MGGAC run on RuSeTe(001) surface [P21/c], 12.3 Å film finished: ionization potential = 5.1 eV
PET-OMat-S (machine-learned potential) run on In2AlAs2Sb [Cm] finished: energy of formation = -0.2 eV per atom
DD-RSH-CAM run on NaH4AsO5 [P21/m] finished: calculated widest gap near the Fermi level = 9.379 eV, calculated gap between filled and empty levels = 9.379 eV
HSE run on Ti3Nb2Al2C3 [R-3m], Ti_Al^× center, 40-atom cell finished: density of states within about 0.4 eV of the Fermi level = 0.295 states/eV per atom
TASK run on MoTe2 [P-6m2], free-standing 2D crystal, 1 layer finished: ionization potential = 4.8 eV [experimental value: MoTe2 (P63/mmc): ionisation energy 4.9 eV ((0001) face, photoemission)]
r²SCAN+D3(BJ) run on Cs2AgAuF6 [I4/mmm] (remark: doubtful: it includes the strain energy of another functional's geometry) finished: energy of formation = -2.0 eV per atom
HSE run on RuOsTe4 [P2/m], (110) surface, 9.6 Å film finished: calculated smallest direct gap = 0.951 eV
LDA run on CaMgZn2Al [I-4m2] finished: density of states within about 0.2 eV of the Fermi level = 0.519 states/eV per atom
r²SCAN run on Y3Cu2(100) surface [Cmmm], 4.4 Å film finished: mean distance to the nearest neighbour = 2.676 Å, distance between the film's outermost nuclei = 2.611 Å, shortest distance between two atoms = 2.460 Å
BLYP run on NiAs-type AlAs [P63/mmc], Re substituting for Al, 1 in 36 (remark: doubtful) finished: density of states within about 0.4 eV of the Fermi level = 0.289 states/eV per atom
GGA-PBEsol run on PtInF6 [C2/m], sheet, 2 layers (remark: doubtful: the average over energy may be far from the value at the Fermi level itself, and can even change the other way) finished: density of states within about 0.2 eV of the Fermi level = 0.632 states/eV per atom
r²SCAN run on Sc7BiTe2Se2 [P1], middle pair (remark: doubtful: it includes the strain energy of another functional's geometry) finished: interaction energy of the pair (negative for attraction) = -1.941 eV
HSE run on Cs2KNiF6 [Fm-3m], (110) surface, 9.4 Å film finished: largest spin moment on one atom = 2.331 μB
HSE06+D3(BJ) run on Sn2Ge2SSe7 [Pm], H_i^× center, 24-atom cell, from the pure elements (remark: doubtful: it includes the strain energy of another functional's geometry) finished: defect formation energy = 0.1 eV
GGA-PBEsol run on Bi2SbAu3F18 [Immm] finished: density = 4.955 g/cm³, mean distance to the nearest neighbour = 2.008 Å, lattice constant a = 6.137 Å, lattice constant b = 8.647 Å, lattice constant c = 18.60 Å, mean distance from Sb to its 6 nearest neighbours = 1.914 Å
GGA-PBEsol run on Hf2RuSi2 [P4/mbm] finished: elastic constant C33 = 277.5 GPa, elastic constant C44 = 125.0 GPa, Poisson's ratio (Hill average) = 0.284, longitudinal speed of sound in a polycrystal = 5.457 km/s, transverse speed of sound in a polycrystal = 2.998 km/s, elastic Debye temperature = 395.4 K